Formula & Space group & Case & Method & Remark & Result \\
\hline
(010) monoclinic Ca-Ga-Al compound Ca2GaAl2 surface & C2/m, monoclinic & 8.9-Å-thick slab & DFT (r2SCAN) & - & density of states within about 0.2 eV of the Fermi energy 0.560 states/eV per atom \\
(001) orthorhombic Cu-In-Sn compound Cu2InSn surface & Pmmn, orthorhombic & 21.3-Å-thick slab & SOGGA & - & density of states within about 0.2 eV of the Fermi energy 0.380 states/eV per atom \\
(100) tetragonal Nb-Pd compound NbPd7 surface & I4/mmm, tetragonal & 7.8-Å-thick slab & vdW-DF3-opt1 & - & density of states within about 0.2 eV of the Fermi energy 0.655 states/eV per atom \\
WP2 & C2/m & (010) surface, 4.7 Å film & hybrid DFT (HSE06) & - & density of states within about 0.2 eV of the Fermi energy 0.434 states/eV per atom \\
(010) orthorhombic V-Cu compound V5Cu surface & Cmmm, orthorhombic & 18.0-Å-thick slab & DFT-PBEsol & - & density of states within about 0.2 eV of the Fermi energy 1.407 states/eV per atom \\
(10-10) hexagonal Co-In-Bi compound CoIn6Bi2 surface & P-62m, hexagonal & 20.7-Å-thick slab & DFT-PBEsol & doubtful & density of states within about 0.2 eV of the Fermi energy 0.513 states/eV per atom \\
(110) tetragonal AuGeP2 surface & I-42d, tetragonal & 3.9-Å-thick slab & TASK & - & density of states within about 0.2 eV of the Fermi energy 0.606 states/eV per atom \\
(110) tetragonal Sc-Ta-Fe compound ScTa4Fe5 surface & P4/mmm, tetragonal & 4.3-Å-thick slab & DFT (r2SCAN) & - & density of states within about 0.2 eV of the Fermi energy 0.865 states/eV per atom; spin polarisation near the Fermi level -25.66 %; max. atomic spin moment m_s 2.358 Bohr magnetons \\
(11-20) hexagonal titanium palladium germanide TiPdGe surface & P-6m2, hexagonal & 4.3-Å-thick slab & DFT (LDA) & - & density of states within about 0.2 eV of the Fermi energy 1.108 states/eV per atom \\
(100) tetragonal calcium scandium selenide CaScSe2 surface & P4/nmm, tetragonal & 7.9-Å-thick slab & DFT (r2SCAN) & - & density of states within about 0.2 eV of the Fermi energy 0.429 states/eV per atom \\
(100) tetragonal Co-Pt-Cu compound CoPtCu surface & I4mm, tetragonal & 5.3-Å-thick slab & hybrid DFT (HSE06) & - & density of states within about 0.2 eV of the Fermi energy 0.288 states/eV per atom; spin polarisation near the Fermi level -9.62 %; max. atomic spin moment m_s 2.354 Bohr magnetons \\
IrB & P-6m2 & (11-20) surface, 7.5 Å film & r²SCAN+SOC & - & density of states within about 0.2 eV of the Fermi energy 0.435 states/eV per atom \\
orthorhombic titanium zinc germanide Ti2ZnGe3 & Amm2, orthorhombic & - & r²SCAN+D3(BJ) & - & density of states within about 0.2 eV of the Fermi energy 0.469 states/eV per atom \\
(001) delta-Cr surface & - & 10.7-Å-thick slab & hybrid DFT (HSE06) & - & density of states within about 0.2 eV of the Fermi energy 0.658 states/eV per atom \\
(10-10) trigonal Fe-Co-Ni compound FeCoNi2 surface & P-3m1, trigonal & 4.3-Å-thick slab & DFT (r2SCAN) & - & density of states within about 0.2 eV of the Fermi energy 1.005 states/eV per atom; spin polarisation near the Fermi level -69.53 %; max. atomic spin moment m_s 2.957 Bohr magnetons \\
(101) tetragonal Nb-W-Mo compound NbW5Mo4 surface & P4/mmm, tetragonal & 12.4-Å-thick slab & DFT-PBEsol & - & density of states within about 0.2 eV of the Fermi energy 0.758 states/eV per atom \\